[RPBE] Al at the Σ3 (111)[11̄0] STGB of Mo (bcc), solute coverage 1.45 atoms/nm² (remark: the same calculation in r2SCAN missed its lab check): strongest-binding-site segregation energy, relative to the most stable site in bulk Mo (negative if bound) = -0.19 eV